With SG4, we obtain for tetragonal BiSbO4 (space group I41/a) (remark: doubtful: the cell is unstable against strain in DFT) a single-crystal elastic constant C11 of 177.8 GPa, a single-crystal elastic constant C12 of 165.9 GPa, a single-crystal elastic constant C13 of 76.22 GPa, a single-crystal elastic constant C33 of 161.7 GPa and a single-crystal elastic constant C44 of 18.27 GPa.

Calculations on trigonal MnScCsCl6 (space group P312) with MACE-MPA-0 (machine-learned potential) yield a single-crystal elastic constant C11 of 44.92 GPa, a single-crystal elastic constant C12 of 39.96 GPa, a single-crystal elastic constant C13 of 12.05 GPa, a single-crystal elastic constant C33 of 13.61 GPa and a single-crystal elastic constant C44 of 0.37 GPa.

With HSE06, we obtain for hexagonal Zn2AuGe (space group P63/mmc) (remark: doubtful: the cell is unstable against strain in DFT) a single-crystal elastic constant C11 of 65.03 GPa, a single-crystal elastic constant C12 of 133.6 GPa, a single-crystal elastic constant C13 of 54.67 GPa, a single-crystal elastic constant C33 of 138.7 GPa and a single-crystal elastic constant C44 of 6.44 GPa.

Calculations on rhombohedral FeRu3La2 (space group R-3m) with SevenNet-l3i5 (machine-learned potential) yield a single-crystal elastic constant C11 of 106.9 GPa, a single-crystal elastic constant C12 of 99.94 GPa, a single-crystal elastic constant C13 of 102.3 GPa, a single-crystal elastic constant C33 of 175.7 GPa and a single-crystal elastic constant C44 of -0.17 GPa.

With EAM (force field), we obtain for cubic AlNiPtMg (space group F-43m) a single-crystal elastic constant C11 of 71.96 GPa, a single-crystal elastic constant C12 of 107.7 GPa and a single-crystal elastic constant C44 of 40.68 GPa.

Calculations on tetragonal InRb2Br5 (space group P4/mmm) with PBEsol yield a single-crystal elastic constant C11 of 23.36 GPa, a single-crystal elastic constant C12 of 2.09 GPa, a single-crystal elastic constant C13 of 4.15 GPa, a single-crystal elastic constant C33 of 42.56 GPa, a single-crystal elastic constant C44 of -0.61 GPa and a Γ-point frequency of the computational cell's topmost phonon branch of 195.6 1/cm.

With PBEsol, we obtain for cubic ordered In0.25Ga0.75Sb (space group P-43m) a single-crystal elastic constant C11 of 73.41 GPa and a single-crystal elastic constant C12 of 36.19 GPa.

With HSE06, we obtain for tetragonal Cu2ScLaO2Te2 (space group P4mm) (remark: doubtful: the cell is unstable against strain in DFT) a single-crystal elastic constant C11 of 152.3 GPa, a single-crystal elastic constant C12 of 44.63 GPa, a single-crystal elastic constant C13 of 49.92 GPa, a single-crystal elastic constant C33 of 104.4 GPa and a single-crystal elastic constant C44 of -47.12 GPa.

Calculations on rhombohedral TiBaO3 (space group R3m) (at 5 GPa) with r2SCAN yield a single-crystal elastic constant C11 of 315.0 GPa, a single-crystal elastic constant C12 of 98.71 GPa, a single-crystal elastic constant C13 of 59.03 GPa, a single-crystal elastic constant C33 of 306.1 GPa and a single-crystal elastic constant C44 of 57.60 GPa.

Calculations on cubic CuAgSb (space group F-43m) with PET-OMAD-S (machine-learned potential) yield a single-crystal elastic constant C11 of 80.27 GPa, a single-crystal elastic constant C12 of 97.95 GPa and a single-crystal elastic constant C44 of -6.57 GPa.

With PET-OMAD-S+D3(BJ) (machine-learned potential), we obtain for tetragonal Ga2CaSe4 (space group P-42m) a single-crystal elastic constant C11 of 44.80 GPa, a single-crystal elastic constant C12 of 51.11 GPa, a single-crystal elastic constant C13 of 25.23 GPa, a single-crystal elastic constant C33 of 40.92 GPa and a single-crystal elastic constant C44 of -46.67 GPa.

Calculations on tetragonal HgAg2SiO4 (space group I-42m) with SevenNet-0 (machine-learned potential) yield a single-crystal elastic constant C11 of 105.6 GPa, a single-crystal elastic constant C12 of 86.05 GPa, a single-crystal elastic constant C13 of 78.07 GPa, a single-crystal elastic constant C33 of 120.8 GPa and a single-crystal elastic constant C44 of -29.02 GPa.

Calculations on rhombohedral Sn2NaAgF6 (space group R3) with PBEsol yield a single-crystal elastic constant C11 of 47.63 GPa, a single-crystal elastic constant C12 of 35.95 GPa, a single-crystal elastic constant C13 of 28.88 GPa, a single-crystal elastic constant C33 of 73.79 GPa and a single-crystal elastic constant C44 of 10.40 GPa.

Calculations on monoclinic GaCuO2 (space group C2/m) with PBEsol yield a single-crystal elastic constant C11 of 246.3 GPa, a single-crystal elastic constant C12 of 88.06 GPa, a single-crystal elastic constant C13 of 110.5 GPa, a single-crystal elastic constant C33 of 505.6 GPa and a single-crystal elastic constant C44 of 30.49 GPa.

Calculations on Ba2AuInO4 (space group P4/mmm) with MACE-MPA-0 (machine-learned potential) yield a single-crystal elastic constant C11 of 139.1 GPa, a single-crystal elastic constant C12 of 45.11 GPa, a single-crystal elastic constant C13 of 42.22 GPa, a single-crystal elastic constant C33 of 152.2 GPa and a single-crystal elastic constant C44 of -5.37 GPa.

Calculations on AuAg2Sn (space group P3m1) with PET-OMat-S (machine-learned potential) yield a single-crystal elastic constant C11 of 78.58 GPa, a single-crystal elastic constant C12 of 77.12 GPa, a single-crystal elastic constant C13 of 61.83 GPa, a single-crystal elastic constant C33 of 128.5 GPa and a single-crystal elastic constant C44 of 7.41 GPa.

With PET-OMat-S (machine-learned potential), we obtain for tetragonal SnCuAu2 (space group P4/mmm) a single-crystal elastic constant C11 of 118.2 GPa, a single-crystal elastic constant C12 of 82.80 GPa, a single-crystal elastic constant C13 of 90.33 GPa, a single-crystal elastic constant C33 of 116.8 GPa and a single-crystal elastic constant C44 of 5.64 GPa.

With LDA, we obtain for cubic RhRuTa2 (space group Fm-3m) (remark: doubtful: the cell is unstable against strain in DFT) a single-crystal elastic constant C11 of 133.5 GPa, a single-crystal elastic constant C12 of 342.1 GPa and a single-crystal elastic constant C44 of 72.69 GPa.

Calculations on tetragonal InNiPd (space group P4/nmm) with SevenNet-l3i5 (machine-learned potential) (remark: doubtful: the cell is unstable against strain in DFT) yield a single-crystal elastic constant C11 of 126.7 GPa, a single-crystal elastic constant C12 of 104.5 GPa, a single-crystal elastic constant C13 of 79.56 GPa, a single-crystal elastic constant C33 of 133.6 GPa and a single-crystal elastic constant C44 of -51.91 GPa.

Calculations on cubic SnAu4Al3 (space group Im-3m) with PET-OMat-S (machine-learned potential) (remark: doubtful: the cell is unstable against strain in DFT) yield a single-crystal elastic constant C11 of 79.94 GPa, a single-crystal elastic constant C12 of 84.28 GPa and a single-crystal elastic constant C44 of -15.78 GPa.

With PET-OMAD-S (machine-learned potential), we obtain for cubic InIrRhTi (space group F-43m) (remark: doubtful: the cell is unstable against strain in DFT) a single-crystal elastic constant C11 of 139.2 GPa, a single-crystal elastic constant C12 of 235.6 GPa and a single-crystal elastic constant C44 of 86.53 GPa.

With MACE-MPA-0 (machine-learned potential), we obtain for TiPtPd (space group P4/nmm) (remark: doubtful: the cell is unstable against strain in DFT) a single-crystal elastic constant C11 of 176.3 GPa, a single-crystal elastic constant C12 of 189.6 GPa, a single-crystal elastic constant C13 of 117.6 GPa, a single-crystal elastic constant C33 of 233.6 GPa and a single-crystal elastic constant C44 of 70.15 GPa.

With SevenNet-l3i5 (machine-learned potential), we obtain for full-Heusler Rh2MnSb (space group Fm-3m) (remark: doubtful: the cell is unstable against strain in DFT) a single-crystal elastic constant C11 of 151.7 GPa, a single-crystal elastic constant C12 of 178.2 GPa and a single-crystal elastic constant C44 of 78.59 GPa.

With N12, we obtain for tetragonal PdTa2 (space group I4/mmm) (remark: doubtful: the cell is unstable against strain in DFT) a single-crystal elastic constant C11 of 315.0 GPa, a single-crystal elastic constant C12 of 155.5 GPa, a single-crystal elastic constant C13 of 158.5 GPa, a single-crystal elastic constant C33 of 335.4 GPa and a single-crystal elastic constant C44 of 84.74 GPa.

Calculations on tetragonal AlAuSe2 (space group P42/m) with PET-OMAD-S (machine-learned potential) yield a single-crystal elastic constant C11 of 19.77 GPa, a single-crystal elastic constant C12 of 11.69 GPa, a single-crystal elastic constant C13 of 6.92 GPa, a single-crystal elastic constant C33 of 53.45 GPa and a single-crystal elastic constant C44 of -0.33 GPa.

Calculations on rhombohedral KIBr2 (space group R-3m) with SevenNet-l3i5 (machine-learned potential) yield a single-crystal elastic constant C11 of 6.58 GPa, a single-crystal elastic constant C12 of 4.96 GPa, a single-crystal elastic constant C13 of 7.66 GPa, a single-crystal elastic constant C33 of 19.04 GPa and a single-crystal elastic constant C44 of 0.24 GPa.

With SevenNet-0 (machine-learned potential), we obtain for cubic InPdPtZr (space group F-43m) a single-crystal elastic constant C11 of 139.5 GPa, a single-crystal elastic constant C12 of 154.7 GPa and a single-crystal elastic constant C44 of 43.07 GPa.

With PET-MAD-S 1.6 (machine-learned potential), we obtain for cubic NaRbS (space group F-43m) a single-crystal elastic constant C11 of 37.36 GPa, a single-crystal elastic constant C12 of 12.75 GPa and a single-crystal elastic constant C44 of -1.61 GPa.

With PBEsol, we obtain for tetragonal V2WTiGe2 (space group P4mm) (remark: doubtful: the cell is unstable against strain in DFT) a single-crystal elastic constant C11 of 210.9 GPa, a single-crystal elastic constant C12 of 239.9 GPa, a single-crystal elastic constant C13 of 129.6 GPa, a single-crystal elastic constant C33 of 365.6 GPa and a single-crystal elastic constant C44 of 86.43 GPa.

With SevenNet-0 (machine-learned potential), we obtain for rhombohedral PtNi3Ba8 (space group R-3m) a single-crystal elastic constant C11 of 22.25 GPa, a single-crystal elastic constant C12 of 6.56 GPa, a single-crystal elastic constant C13 of 0.04 GPa, a single-crystal elastic constant C33 of 0.00 GPa, a single-crystal elastic constant C44 of -0.03 GPa and a Γ-point frequency of the computational cell's topmost phonon branch of 102.5 1/cm.

Calculations on ScAuSe2 (space group P-3m1) with PBEsol (remark: doubtful: the cell is unstable against strain in DFT) yield a single-crystal elastic constant C11 of 112.0 GPa, a single-crystal elastic constant C12 of 62.99 GPa, a single-crystal elastic constant C13 of 70.40 GPa, a single-crystal elastic constant C33 of 141.0 GPa and a single-crystal elastic constant C44 of -14.08 GPa.

Calculations on tetragonal CuAlTi2 (space group P4/mmm) with N12 (remark: doubtful: the cell is unstable against strain in DFT) yield a single-crystal elastic constant C11 of 144.2 GPa, a single-crystal elastic constant C12 of 75.01 GPa, a single-crystal elastic constant C13 of 95.96 GPa, a single-crystal elastic constant C33 of 155.9 GPa and a single-crystal elastic constant C44 of 113.0 GPa.